First-principles data

According to r2SCAN with HSE06 band edges, interstitial Co in bixbyite In2O3 (Ia-3) (with the pure elements as reservoirs) (remark: a lower state may be missing; not checked against measurements) has a formation energy ΔEf with the Fermi level at the center of the bandgap of 0.12 eV and an energetically most favorable charge state, Fermi level halfway between VBM and CBM of 2 e.

According to r2SCAN+rVV10 with HSE06 band edges, Ga on Cd's site in wurtzite CdSe (P63mc) (with the pure elements as reservoirs) (remark: not checked against measurements) has a formation energy ΔEf with the Fermi level at the center of the bandgap of -0.19 eV and an energetically most favorable charge state, Fermi level halfway between VBM and CBM of 1 e.

According to HSE06, interstitial Cl in 2H-WS2 (P63/mmc) (with the pure elements as reservoirs) (remark: a lower state may be missing; not checked against measurements) has a formation energy ΔEf with the Fermi level at the center of the bandgap of 2.89 eV, an energetically most favorable charge state, Fermi level halfway between VBM and CBM of -1 e, an energy of formation for net charge +1 with the electron chemical potential at the VBM of 2.97 eV and an energy of formation for net charge -1 with the electron chemical potential at the VBM of 3.68 eV.

At the HSE06 level, the point defect B_i in As2Se3 (C2/m, monoclinic) (with the pure elements as reservoirs) (remark: a lower state may be missing; not checked against measurements) shows a formation energy ΔEf with the Fermi level at the center of the bandgap of 0.42 eV, an energetically most favorable charge state, Fermi level halfway between VBM and CBM of 1 e, an energy of formation for net charge +3 with the electron chemical potential at the VBM of -0.62 eV, an energy of formation for net charge +1 with the electron chemical potential at the VBM of -0.09 eV and an energy of formation for net charge -3 with the electron chemical potential at the VBM of 2.97 eV.

At the rev-vdW-DF2 with HSE06 band edges level, Zn on Al's site in YAl3N4 (Cm) (an ordered alloy, on the 2a site with 4 N neighbours at a mean 1.96 Å, with the pure elements as reservoirs) (remark: not checked against measurements) shows a formation energy ΔEf with the Fermi level at the center of the bandgap of 2.79 eV and an energetically most favorable charge state, Fermi level halfway between VBM and CBM of -1 e.

According to rev-vdW-DF2 with HSE06 band edges, the point defect Ta_i in HfO2 (Pca21, orthorhombic) (with the pure elements as reservoirs) (remark: a lower state may be missing; not checked against measurements) has a formation energy ΔEf with the Fermi level at the center of the bandgap of 5.45 eV and an energetically most favorable charge state, Fermi level halfway between VBM and CBM of 3 e.

At the rev-vdW-DF2 with HSE06 band edges level, interstitial Cl in beta-MoSi2 (P6222) (with the pure elements as reservoirs) (remark: an unsure finite-size correction; a lower state may be missing; not checked against measurements) shows a formation energy ΔEf with the Fermi level at the center of the bandgap of 8.49 eV and an energetically most favorable charge state, Fermi level halfway between VBM and CBM of 0.00 e.

At the HSE06 level, the point defect Mo_i in BN (F-43m, cubic) (with the pure elements as reservoirs) (remark: a lower state may be missing; not converged with the cell's size; a hybrid suits this metal reservoir poorly; not checked against measurements) shows a formation energy ΔEf with the Fermi level at the center of the bandgap of 17.55 eV, an energetically most favorable charge state, Fermi level halfway between VBM and CBM of 0.00 e, an energy of formation for net charge +1 with the electron chemical potential at the VBM of 15.31 eV, an energy of formation for net charge 0 with the electron chemical potential at the VBM of 17.55 eV and an energy of formation for net charge -2 with the electron chemical potential at the VBM of 28.51 eV.

At the r2SCAN with HSE06 band edges level, the point defect Si_Y in YAG (Al5O12Y3) (with the pure elements as reservoirs) (remark: not checked against measurements) shows a formation energy ΔEf with the Fermi level at the center of the bandgap of 6.01 eV and an energetically most favorable charge state, Fermi level halfway between VBM and CBM of 1 e.

According to r2SCAN with HSE06 band edges, the point defect Cu_Zr in HfO4Zr (P-1, triclinic) (an ordered alloy, with the pure elements as reservoirs) (remark: not checked against measurements) has a formation energy ΔEf with the Fermi level at the center of the bandgap of 9.65 eV and an energetically most favorable charge state, Fermi level halfway between VBM and CBM of -2 e.

At the rev-vdW-DF2 with HSE06 band edges level, Ag on Si's site in α-Si3N4 (P31c) (on the 6c site with 4 N neighbours at a mean 1.74 Å, with the pure elements as reservoirs) (remark: not converged with the cell's size; not checked against measurements) shows a formation energy ΔEf with the Fermi level at the center of the bandgap of 7.91 eV and an energetically most favorable charge state, Fermi level halfway between VBM and CBM of -2 e.

According to r2SCAN with HSE06 band edges, the point defect Si_Ga in Al7GaN8 (Cm, monoclinic) (an ordered alloy, with the pure elements as reservoirs) (remark: not checked against measurements) has a formation energy ΔEf with the Fermi level at the center of the bandgap of -1.40 eV and an energetically most favorable charge state, Fermi level halfway between VBM and CBM of 1 e.

At the r2SCAN with HSE06 band edges level, the point defect Pt_Ge in zinc-blende GeSi (F-43m, cubic) (with the pure elements as reservoirs) (remark: not checked against measurements) shows a formation energy ΔEf with the Fermi level at the center of the bandgap of 0.12 eV and an energetically most favorable charge state, Fermi level halfway between VBM and CBM of 0.00 e.

According to rev-vdW-DF2 with HSE06 band edges, the point defect W_Dy in C-type Dy2O3 (on the 8a site with 6 O neighbours at a mean 2.28 Å, with the pure elements as reservoirs) (remark: the guest's 4f shell is frozen; not checked against measurements) has a formation energy ΔEf with the Fermi level at the center of the bandgap of 3.97 eV and an energetically most favorable charge state, Fermi level halfway between VBM and CBM of 3 e.

At the r2SCAN with HSE06 band edges level, the point defect Ru_Zr in monoclinic O2Zr (with the pure elements as reservoirs) (remark: not checked against measurements) shows a formation energy ΔEf with the Fermi level at the center of the bandgap of 9.10 eV and an energetically most favorable charge state, Fermi level halfway between VBM and CBM of 0.00 e.

At the r2SCAN with HSE06 band edges level, interstitial H in C (Fd-3m) (with the pure elements as reservoirs) (remark: not checked against measurements) shows a formation energy ΔEf with the Fermi level at the center of the bandgap of 4.95 eV and an energetically most favorable charge state, Fermi level halfway between VBM and CBM of 0.00 e.

According to r2SCAN with HSE06 band edges, the point defect B_i in 3C-CSi (with the pure elements as reservoirs) (remark: a lower state may be missing; an unsure finite-size correction; not checked against measurements) has a formation energy ΔEf with the Fermi level at the center of the bandgap of 4.42 eV and an energetically most favorable charge state, Fermi level halfway between VBM and CBM of 3 e.

At the rev-vdW-DF2 with HSE06 band edges level, the point defect Ni_i in AlN (with the pure elements as reservoirs) (remark: a lower state may be missing; not checked against measurements) shows a formation energy ΔEf with the Fermi level at the center of the bandgap of 5.15 eV and an energetically most favorable charge state, Fermi level halfway between VBM and CBM of 0.00 e.

At the r2SCAN with HSE06 band edges level, Sc-site Na in ScAl7N8 (scandium aluminum nitride) (Cm) (chemically ordered alloy, elemental reservoirs (Δμi = 0 for all species)) (remark: not checked against measurements) shows a formation energy ΔEf with the Fermi level at the center of the bandgap of 6.03 eV and an energetically most favorable charge state, Fermi level halfway between VBM and CBM of -2 e.

According to rev-vdW-DF2 with HSE06 band edges, the point defect Ce_Ti in anatase (O2Ti) (with the pure elements as reservoirs) (remark: not checked against measurements) has a formation energy ΔEf with the Fermi level at the center of the bandgap of 0.88 eV and an energetically most favorable charge state, Fermi level halfway between VBM and CBM of 0.00 e.

At the HSE06 level, Cd on Ge's site in GeSi3 (P-4m2) (an ordered alloy, with the pure elements as reservoirs) (remark: not checked against measurements) shows a formation energy ΔEf with the Fermi level at the center of the bandgap of 2.71 eV, an energetically most favorable charge state, Fermi level halfway between VBM and CBM of -1 e, an energy of formation for net charge 0 with the electron chemical potential at the VBM of 2.78 eV, an energy of formation for net charge -1 with the electron chemical potential at the VBM of 3.17 eV and an energy of formation for net charge -2 with the electron chemical potential at the VBM of 3.88 eV.

According to HSE06, Cr on Ga's site in ZnInGaO4 (R3m) (with the pure elements as reservoirs) (remark: a hybrid suits this metal reservoir poorly; not checked against measurements) has a formation energy ΔEf with the Fermi level at the center of the bandgap of -0.12 eV, an energetically most favorable charge state, Fermi level halfway between VBM and CBM of 1 e, an energy of formation for net charge +2 with the electron chemical potential at the VBM of -1.81 eV, an energy of formation for net charge +1 with the electron chemical potential at the VBM of -1.64 eV and an energy of formation for net charge 0 with the electron chemical potential at the VBM of -0.04 eV.

At the r2SCAN+rVV10 with HSE06 band edges level, the point defect Ca_Mo in molybdenite (MoS2) (P63/mmc, hexagonal) (with the pure elements as reservoirs) (remark: not checked against measurements) shows a formation energy ΔEf with the Fermi level at the center of the bandgap of 2.45 eV and an energetically most favorable charge state, Fermi level halfway between VBM and CBM of -1 e.

According to HSE06, the point defect Li_i in bixbyite O3Sc2 (with the pure elements as reservoirs) (remark: a lower state may be missing; not checked against measurements) has a formation energy ΔEf with the Fermi level at the center of the bandgap of -0.77 eV, an energetically most favorable charge state, Fermi level halfway between VBM and CBM of 1 e, an energy of formation for net charge +1 with the electron chemical potential at the VBM of -3.63 eV and an energy of formation for net charge 0 with the electron chemical potential at the VBM of 1.82 eV.

According to r2SCAN+rVV10 with HSE06 band edges, the point defect Si_i in rhombohedral InSe (with the pure elements as reservoirs) (remark: a lower state may be missing; not checked against measurements) has a formation energy ΔEf with the Fermi level at the center of the bandgap of 2.70 eV and an energetically most favorable charge state, Fermi level halfway between VBM and CBM of 2 e.

According to r2SCAN with HSE06 band edges, the point defect Si_Ce in ceria (CeO2) (with the pure elements as reservoirs) (remark: not checked against measurements) has a formation energy ΔEf with the Fermi level at the center of the bandgap of 4.84 eV and an energetically most favorable charge state, Fermi level halfway between VBM and CBM of 0.00 e.

At the r2SCAN with HSE06 band edges level, the point defect B_In in Al7InN8 (Cm, monoclinic) (an ordered alloy, with the pure elements as reservoirs) (remark: not checked against measurements) shows a formation energy ΔEf with the Fermi level at the center of the bandgap of -1.30 eV and an energetically most favorable charge state, Fermi level halfway between VBM and CBM of 0.00 e.

At the r2SCAN with HSE06 band edges level, H on O's site in B-Ta2O5 (C2/c) (on the 8f site with 2 Ta neighbours at a mean 1.92 Å, with the pure elements as reservoirs) (remark: not checked against measurements) shows a formation energy ΔEf with the Fermi level at the center of the bandgap of 3.33 eV and an energetically most favorable charge state, Fermi level halfway between VBM and CBM of 1 e.

At the HSE06 level, the point defect Mo_Zr in O6Pb2TiZr (R3m, rhombohedral) (with the pure elements as reservoirs) (remark: a hybrid suits this metal reservoir poorly; not checked against measurements) shows a formation energy ΔEf with the Fermi level at the center of the bandgap of 4.37 eV, an energetically most favorable charge state, Fermi level halfway between VBM and CBM of 2 e, an energy of formation for net charge +2 with the electron chemical potential at the VBM of 0.44 eV, an energy of formation for net charge +1 with the electron chemical potential at the VBM of 2.71 eV, an energy of formation for net charge 0 with the electron chemical potential at the VBM of 5.25 eV and an energy of formation for net charge -1 with the electron chemical potential at the VBM of 7.83 eV.

At the r2SCAN with HSE06 band edges level, H on N's site in wurtzite InN (P63mc) (with the pure elements as reservoirs) (remark: an unsure finite-size correction; not checked against measurements) shows a formation energy ΔEf with the Fermi level at the center of the bandgap of -0.10 eV and an energetically most favorable charge state, Fermi level halfway between VBM and CBM of 2 e.

At the r2SCAN+rVV10 with HSE06 band edges level, the point defect Na_i in 1T-HfS2 (P-3m1, trigonal) (with the pure elements as reservoirs) (remark: a lower state may be missing; not checked against measurements) shows a formation energy ΔEf with the Fermi level at the center of the bandgap of -2.01 eV and an energetically most favorable charge state, Fermi level halfway between VBM and CBM of 1 e.

According to r2SCAN with HSE06 band edges, interstitial Cl in Ta3N5 (Cmcm) (with the pure elements as reservoirs) (remark: a lower state may be missing; not checked against measurements) has a formation energy ΔEf with the Fermi level at the center of the bandgap of 1.81 eV and an energetically most favorable charge state, Fermi level halfway between VBM and CBM of -1 e.